Computed values

Task: estimate the DFT (r2SCAN) result for pure-silica chabazite (SiO2).
Answer: r2SCAN-calculated ε_inf 1.73
Experiment gives SiO2 (phase not stated) an electronic permittivity of 2.37.